Calculated properties

Formula; Space group; Case; Theory; Remark; Formation energy E_f [eV]
NbWMoSi6; Imm2; neutral N interstitial, 27-atom cell, from the pure elements; PET-OMat-S (machine-learned potential); -; 2.1
ordered CoGe0.5Si0.5; P2_1, #4; neutral Si on the Co site (Si_Co) (next to 6 Co, 3 Ge and 4 Si), 32-atom supercell, referenced to the pure elements; PET-OMat-S (machine-learned potential); -; 3.0
SnSi2CGe2; P3m1; neutral Ge-on-C antisite, 24-atom cell, from the pure elements; PET-MAD-S 1.6 (machine-learned potential); -; -0.6
YSi2TaO8; I-4, #82; neutral Si monovacancy (V_Si) (site 1 of 2), 24-atom supercell, referenced to the pure elements; AM05; doubtful: it includes the strain energy of another functional's geometry; 13.4
LaAlRu; Imma, #74; neutral Ru monovacancy (V_Ru), +2.25% biaxial epitaxial strain on (001) (ordered-phase indexing), 24-atom simulation cell, elemental phases as reference; PET-MAD-S 1.6 (machine-learned potential); -; 1.0
Ga3AsN2; Cmc2_1, #36; neutral As monovacancy (V_As), 36-atom supercell, referenced to the pure elements; r2SCAN+D3(BJ); doubtful: it includes the strain energy of another functional's geometry; 3.7
Mg3Cu2As2Te; P4/mmm, #123; neutral Cu monovacancy (V_Cu), 32-atom supercell, referenced to the pure elements; GGA-PBEsol; -; -0.2
HfSn3O8; Pmmm, #47; neutral Sn monovacancy (V_Sn) (site 3 of 3), 24-atom supercell, referenced to the pure elements; SevenNet-0 (machine-learned potential); -; 11.7
rock-salt InN; Fm-3m; neutral In vacancy, 32-atom cell, N-rich; r²SCAN; -; 4.6
α-titanium nitride bromide; Pmmn, #59; neutral Br monovacancy (V_Br), 24-atom supercell, referenced to the pure elements; vdW-DF-cx; doubtful: it includes the strain energy of another functional's geometry; 2.8
cadmium metastannate; C2/m, #12; neutral Sn on the Cd site (Sn_Cd), 30-atom supercell, referenced to the pure elements; rSCAN; doubtful: it includes the strain energy of another functional's geometry; 0.4
ordered MoS1.5Te0.5; P3m1, #156; neutral O in an interstitial position (O_i), 24-atom supercell, referenced to the pure elements; LDA; doubtful: it includes the strain energy of another functional's geometry; 0.4
Sn2Ge5Si5; Pm, #6; neutral H in an interstitial position (H_i), 24-atom supercell, referenced to the pure elements; vdW-DF-C09; doubtful; 1.2
KFeSe2; C2/c, #15; neutral Fe monovacancy (V_Fe), 32-atom supercell, referenced to the pure elements; r2SCAN+rVV10; doubtful: it includes the strain energy of another functional's geometry; 3.2
GeSi3; P3m1; neutral Ge vacancy (site 4 of 4), 48-atom cell, Si-rich; GGA-PBEsol; -; 3.2
TiMoN2; P-6m2; neutral Ti-on-Mo antisite, 36-atom cell, from the pure elements; GGA-PBE; -; -2.4
Sn3GeO8; Immm; neutral Sn vacancy (site 2 of 2), 24-atom cell, from the pure elements; GGA-PBEsol; -; 11.9
Cs2RbI3; I4/mmm, #139; neutral Cs on the Rb site (Cs_Rb), 30-atom supercell, referenced to the pure elements; GGA-PBEsol; -; -0.1
Al6PAs3Sb2; Pmm2; neutral As vacancy (site 2 of 3), 24-atom cell, from the pure elements; LDA; -; 3.4
MgZn2O3; P3m1, #156; neutral O monovacancy (V_O) (site 5 of 6), 36-atom supercell, referenced to the pure elements; vdW-DF-cx; doubtful: it includes the strain energy of another functional's geometry; 4.1
InAlSb2; P-4m2; neutral Al-on-In antisite, 32-atom cell, from the pure elements; GGA-PBEsol; doubtful; -0.1
BAs; -; neutral B vacancy in a sheet, 32-atom cell, B-rich; GGA-PBEsol; doubtful; 2.6
monoclinic ZrO2; P21/c; neutral O vacancy (3-fold site), 24-atom cell, O-rich; GGA-PBE; -; 6.1
ScGe2SbTe5; P3m1, #156; neutral Te monovacancy (V_Te) (next to 3 Sc), 36-atom supercell, referenced to the pure elements; LDA; doubtful: it includes the strain energy of another functional's geometry; 3.4